Simulation summary

La2Ni3PdAs4 in C222 by r2SCAN -> ΔH_f -0.91 eV atom⁻¹
Zn₄P₂IBr in I-4 by LDA -> ΔH_f -0.47 eV atom⁻¹
SiC in Imm2, +0.8% biaxial strain in the (100) plane by HSE06 -> theoretical smallest valence-to-conduction band gap at the same k-point 2.659 eV [experiment: unstrained SiC (3C, F-43m): smallest direct gap 6.0 eV (298 K)]
NiAg2In4 in R-3m by r2SCAN+rVV10 -> ΔH_f 0.00 eV atom⁻¹
Mg₃ZnCd₂Cl₆ in C2/m by PBEsol (remark: doubtful: it relaxed to a cell whose proportions differ from the given one's by over 8%) -> atomic volume 26.0 Å³/atom
Lu₂Zr₂Se₇ in Fd-3m by SevenNet-l3i5 (machine-learned potential) -> polycrystalline longitudinal sound velocity 4.008 km/s, speed of sound (shear waves, polycrystal) 1.797 km/s, Debye temperature from elastic constants 201.4 K
In2Al2P3Sb in R3m, +2% biaxial strain in the (11-20) plane by PET-OMat-S (machine-learned potential) -> atomic volume 26.5 Å³/atom
YScCSe in P6₃mc by r2SCAN -> atomic volume 18.3 Å³/atom